First-principles data

Cd5SeTe4 [R3m], -1.6% biaxial strain in the (0001) plane by DFT-PBEsol -> strain energy per atom 4.360 meV per atom, mean biaxial stress (tension positive) -1.222 GPa
barium bismuth tantalum oxide Ba2BiTaO6 [R-3, No. 148], +1% biaxial strain in the (0001) plane by DFT-PBE -> strain energy per atom 2.064 meV per atom, mean biaxial stress (tension positive) 2.149 GPa